crystal  space group  case  method  remark  result
N2 Ta3 Zn2  P63/mmc, #194  -  r2SCAN  -  net spin moment 0.00 μ_B/atom
As2 Te3 Y4  P-3m1, #164  -  r2SCAN+rVV10  -  net spin moment 0.00 μ_B/atom
Bi1 Mg1 O6 Si1 Y1  Pc, #7  -  r2SCAN  -  formation enthalpy -2.76 eV per atom
1T-ZrS2  P-3m1  -  DD-r2SCANH with spin-orbit coupling  -  offset of the lowest direct gap above the band gap computed with DD-r²SCANH 0.66 eV
Ga1 I3 V1  R3c, #161  -  r2SCAN+rVV10  -  formation enthalpy -0.52 eV per atom
nickel dichromate  P-1, #2  -  r2SCAN+U  -  shear modulus G 20 GPa; elastic modulus (E) 40 GPa
Pt3 Te8(02-21)  R-3, #148  -  r2SCAN+rVV10  -  vacuum work function 4.79 eV
C1 N5 Th3 Zr3  Cm, #8  -  r2SCAN  -  mass density 9.95 g/cm^3; energy above the convex hull of competing phases 93 meV per atom; cohesive energy (E_coh) 7.15 eV per atom; Fermi-level density of states 0.34 per eV per atom
Cu1 Ge7 O32 V8  Cm, #8  -  HSE06  -  computed band gap Eg 2.73 eV
Ag1 Mo2 Na3 O8  R-3m, #166  -  r2SCAN  -  mass density 4.33 g/cm^3; energy above the convex hull of competing phases 2 meV per atom; cohesive energy (E_coh) 4.87 eV per atom
Pt3 Sc3 Zr2  P63/mcm, #193  -  r2SCAN  -  volume 19.7 Å³/atom
S3 Sb1 Sc1  Pnma, #62  point defect Mg_{Sc}  the study of a defect (r2SCAN+rVV10, against HSE06's band edges)  -  E_form (mid-gap Fermi level, growth conditions favoring the defect) 0.30 eV
cubic perovskite SrCrO3  Pm-3m  -  r2SCAN  -  formation enthalpy -2.68 eV per atom
vanadium arsenide  P63/mmc, #194  -  r2SCAN+rVV10  -  net spin moment 0.00 μ_B/atom
ThSn2GeO8  I-42m  -  r2SCAN  -  mass density 7.56 g/cm^3; cohesive energy (E_coh) 5.56 eV per atom
Cd3 Nb4 O14 Zn1(010)  C2, #5  -  PBEsol  may be polar  surface energy 1.05 J/m²